DFT results

When a surface Si atom (bonded to Cl and 2 Si, and to F of the adsorbate; 1.9 Å below the adsorbate-free surface's top heavy atom; one of 2 alike) beside reacted SF4 (split into F2S (with no bond to the surface) and 2 × F (on Si)) on Si(100)-(2×1), with one Cl on each dimer atom (coverage 0.85 per nm²) is calculated with r2SCAN+rVV10 (remark: other products may be lower), the bond length d(Si-Cl) is 2.03 Å, the interatomic distance between bonded Si atoms is 2.33 Å and the d(Si–F_ads) is 1.62 Å.